Simulation summary

HSE06@PBE predicts that the (0001) surface plane of rhombohedral GaAlO$_{3}$ (space group No. 148) (t$_{film}$ = 17.7 Å) has an electron affinity of 2.3 eV. DFT (LDA) predicts that a 2D form of monoclinic ScVAs$_{2}$Br$_{2}$ (space group No. 6) (1L) (remark: doubtful) has an electron affinity of 4.6 eV. DFT-PBEsol predicts that P substituting for C in a sheet of C (1 in 32) has an electron affinity of 4.3 eV. DFT-PBEsol predicts that the (100) surface plane of tetragonal KAg$_{2}$SbTe$_{4}$ (space group No. 121) (t$_{film}$ = 11.0 Å) has an electron affinity of 4.3 eV.